With DD-PBE0 on HSE06 geometries, we obtain for a B dopant on a C site in 4H-carborundum (4H polytype, charge 0, spin 1/2, on the quasi-cubic site of C, about C1 symmetry, nucleus: Si with 3 C at 1.87 to 1.91 Å and 1 B at 1.97 Å, 1.97 Å from the atom with the most spin) (remark: the isotropic part lacks core polarization) a Fermi-contact hyperfine coupling a for silicon-29 of -12.5 MHz and an A_dip(²⁹Si) (A∥ = A_iso + 2A_dip) of -14.3 MHz.

Calculations on Y on Si's site in diamond cubic Si (space group Fd-3m) (charge 0, spin 1/2, about C1 symmetry, nucleus: Si with 3 Si at 2.32 to 2.35 Å and 1 Y at 2.80 Å, part of the defect and with the most spin) with PBEsol on HSE06 geometries (remark: sensitive to the k-mesh; rough, as it's sensitive to the k-mesh; the isotropic part lacks core polarization) yield a Fermi-contact hyperfine coupling a for silicon-29 of -135 MHz and an A_dip(²⁹Si) (A∥ = A_iso + 2A_dip) of -17.9 MHz.

With PBEsol on HSE06 geometries, we obtain for As on Si's site next to B on Si's site in alpha-quartz SiO2 (space group P3221) (charge +1, spin 1/2, about C1 symmetry, nucleus: Si with 4 O at 1.60 to 1.65 Å, 3.32 Å from the atom with the most spin) (remark: HSE06, which gave the structure, may spread the hole too far; the isotropic part lacks core polarization) a Fermi-contact hyperfine coupling a for silicon-29 of 11.1 MHz and an A_dip(²⁹Si) (A∥ = A_iso + 2A_dip) of -0.64 MHz.

With DD-PBE0 on HSE06 geometries, we obtain for the complex formed by the N vacancy and a C dopant on a Si site in beta-trisilicon tetranitride (charge -2, spin 1/2, on the N site with 3 Si at a mean 1.74 Å, about C1 symmetry, nucleus: Si with 3 N at 1.80 to 2.03 Å and 1 C at 1.97 Å, 1.97 Å from the atom with the most spin) (remark: the isotropic part lacks core polarization) a Fermi-contact hyperfine coupling a for silicon-29 of -29.0 MHz and an A_dip(²⁹Si) (A∥ = A_iso + 2A_dip) of 1.75 MHz.